Calculations on orthorhombic Pd₄NbTi [Cmmm] with r²SCAN (remark: doubtful: the cell and its end members may not have kept one structure) yield a ΔH_mix relative to NbPd₂ (I4/mmm) and TiPd₂ (I4/mmm) of -15.44 meV/atom.
Calculations on orthorhombic Pd₈Nb₃Ti [Immm] with r²SCAN (remark: doubtful: the cell and its end members may not have kept one structure) yield a ΔH_mix relative to NbPd₂ (I4/mmm) and TiPd₂ (I4/mmm) of -9.203 meV/atom.